{"compound": "amorphous In-Ga-Zn oxide (In:Ga:Zn = 1:4:1)", "system": "Ga atom (bonded to 5 O at 1.81 to 2.04 Å), defect-free, quenched sample 8", "method": "HSE06 on r2SCAN geometries", "remark": "such values missed their lab check; a learned potential made the glass", "NQCC C_Q for Ga-71 [MHz]": 22.8}
{"compound": "amorphous oxide of In and Ga in the atomic ratio 1:5", "system": "Ga atom (bonded to 4 O; to 5 O without the defect; 3.34 Å from the defect) at interstitial H (charge -1; as a hydroxyl; nearest metals Ga at 2.3 Å, Ga at 2.6 Å, In at 2.7 Å, Ga at 2.8 Å and Ga at 3.1 Å)", "method": "HSE06 on r2SCAN geometries", "remark": "such values missed their lab check; a learned potential made the glass; metals trap two of the electrons, and in HSE06 such forms are almost never as stable as charge +1", "NQCC C_Q for Ga-71 [MHz]": 26.8}